{"compound": "rutile tin dioxide", "space_group": "P4_2/mnm", "system": "+1.5% (001) biaxial strain", "method": "LDA", "mean electron effective mass [m_e]": 0.18, "measured": "unstrained SnO2 (P42/mnm): electron mass 0.3 m_e (density-of-states)"}
{"compound": "tetragonal Al2InBN4", "space_group": "P-42m", "system": "+2% uniaxial deformation along [001]", "method": "GLLB-SC", "mean electron effective mass [m_e]": 0.28}